Computed values

A C atom (in C6H13S; bonded to 3 H and C) of reacted HexSH (split into C6H13S (on Ru) and H (on Ru)) on bare Ru(0001) (coverage 0.99 per nm²) was studied in PBEsol ΔSCF on r²SCAN+rVV10 geometries (remark: its lab check passed, but had no case like this; other products may be lower), where its core-level C 1s binding energy (from the Fermi level, calibrated to one measured line) equals 284.33 eV.

Within r2SCAN, Te on Si's site next to interstitial H in diamond cubic Si (Fd-3m) (charge +1, C3v symmetry, local vibrational mode: the highest of 2, mainly a stretch of Si-H) is found to have an anharmonic fundamental wavenumber (along this mode alone) of 1857 cm-1, an anharmonic first-overtone wavenumber of 3626 cm-1, an anharmonic fundamental wavenumber (with D in place of H) of 1350 cm-1, an anharmonic H/D wavenumber ratio of 1.376 and an anharmonic change of the wavenumber (from the harmonic one) of -4.6 %.